DFT results

A (111)-oriented surface of Ni (nickel) (6.0 Å film) was studied in DFT (PBEsol), where its surface energy γ equals 2.31 J/m2. Experimentally, Ni (Fm-3m) has a mean surface energy of 1.73 J/m².
Within r2SCAN meta-GGA, the trigonal Cu₂GaO₄Sc(112̄0) surface [P3̄m1] (6.2 Å film) is found to have a surface energy γ of 1.03 J/m2.